Computed values

We ran DD-r2SCAN on a N_O center in tetragonal GeO2 (net spin 1 μB at charge +4 and 0 μB at charge +3, in a metastable form at charge +3) (remark: it has rearranged away from the named sites; the same atoms are lower as another defect; one charge is never the lowest (negative U); such values missed their lab check) and found that its FWHM at 0 K of the luminescence from electron capture by a centre of charge +4 is 0.75 eV.